First-principles data

Q: What does r2SCAN on HSE06 geometries give for the (Si_Zr + La_Zr) complex in monoclinic ZrO₂ (P2₁/c, no. 14) (charge 0, spin 1/2, about C1 symmetry, nucleus: Zr with 7 O at 2.03 to 2.24 Å, 2.22 Å from the atom with the most spin) (remark: a lower, rearranged state exists; the isotropic part lacks core polarization; in a test radical the isotropic part was over 25% off the all-electron value)?
A: The axial hyperfine parameter b of ⁹¹Zr (defined by A∥ = a + 2b) is 0.50 MHz.